1. ordered SrZr₀.₅Hf₀.₅O₃ (Pmm2), on the lattice of Sr2ZrTiO6: rSCAN electron effective mass 0.60 m_e
2. KBiHf2O6 (Amm2), +1.5% biaxial strain in the (100) plane: PBEsol (remark: doubtful) electron effective mass 0.56 m_e
3. Sr2OF2 (Cmmm): PBE electron effective mass 0.55 m_e
4. Hf₃N₂O₃ (Cmcm): PBE electron effective mass 0.90 m_e
5. ordered Hf₀.₂₅Ti₀.₇₅C (P4̄3m): PBE electron effective mass 0.53 m_e
6. ordered LuTa₀.₅Nb₀.₅O₄ (P2), -2.25% uniaxial strain along [100], other dimensions held: PBE electron effective mass 5.08 m_e
7. ordered BaZr₀.₅Ti₀.₅O₃ (Pmm2), +0.75% uniaxial strain along [001]: PBEsol electron effective mass 0.74 m_e
8. GaAl5P3As3 (P3m1), +2% biaxial strain in the (0001) plane: r2SCAN electron effective mass 0.18 m_e
9. Mg₃SSeTe (P3m1), at 0.5 GPa: PBE electron effective mass 0.21 m_e
10. SnSi₂O₆ (C222): PBEsol electron effective mass 0.62 m_e
11. ordered In₀.₂₅Al₀.₇₅P₀.₅As₀.₅ (Pmm2), +0.8% uniaxial strain along [100]: PBEsol+D3 electron effective mass 0.32 m_e
12. ordered ScIn₀.₅Ga₀.₅O₃ (R3): r²SCAN+D3(BJ) electron effective mass 0.44 m_e
13. ScInGa₂O₆ (R3): PBEsol electron effective mass 0.29 m_e
14. InGaAlP₃ (P3m1), +1.5% biaxial strain in the (11-20) plane: PBE+D3(BJ) electron effective mass 0.11 m_e
15. ordered Ge₀.₂₅Si₀.₇₅ (Pm): PBE (remark: doubtful) electron effective mass 0.39 m_e
16. ordered In₀.₂₅Ga₀.₇₅Se₀.₂₅S₀.₇₅ (P3m1): rSCAN electron effective mass 0.19 m_e